[PET-OMat-S (machine-learned potential)] In4Ga4P2Sb5As [Fmm2, #42]: incompressibility = 45 GPa
[DFT-r2SCAN] Li2Pd3SN8 [R-3m, #166]: enthalpy of formation = 0.82 eV atom⁻¹
[DFT-PBEsol] Mg3CdSnSiO8 [R3m, #160]: mean atomic volume = 11.1 Å³ per atom
[PET-OMAD-S (machine-learned potential)] TeSe [P4/mmm, #123]: mean atomic volume = 26.2 Å³ per atom
[DFT-PBEsol] LiGaC [F-43m, #216] (remark: doubtful): mean clamped-ion dielectric constant = 8.682, isotropically averaged refractive index n(λ → ∞) = 2.947
[DFT-PBE] ordered WTe1.25Se0.75, two-dimensional crystal (remark: doubtful: it includes the strain energy of another functional's geometry): enthalpy of formation = -0.24 eV atom⁻¹
[DFT-PBEsol] calcite-type gallium borate, neutral Ga monovacancy, pure-element reservoirs, 40-atom supercell: E_f = 10.24 eV
[DFT-PBE] CaMgH4 [P2_1/m, #11] (remark: without LO-TO splitting): highest-frequency Γ mode without LO–TO splitting = 1403 cm⁻¹
[r2SCAN+SOC] SnPtSe4 [C2/m]: density of states within about 0.2 eV of the Fermi energy = 0.074 states/eV per atom
[DFT-PBEsol] ordered Au3Sn0.5Ge0.5 [Pmm2, #25], Sb substitutional on Sn, 1 out of 4: cell parameter a = 4.799 Å, length of lattice vector b = 5.982 Å, c lattice constant = 4.993 Å, average nearest-neighbor distance at the 12-coordinate dopant site = 2.966 Å, per-atom volume change ΔV/V0 = 0.341 %
[DFT-PBEsol] (11-20) ordered Ga0.5Al0.5P surface [P3m1, #156], thickness t = 3.9 Å: electron affinity χ = 3.71 eV
[DFT-HSE06] ZrSn3Se2S6 [C2/m]: calculated band gap Eg = 1.23 eV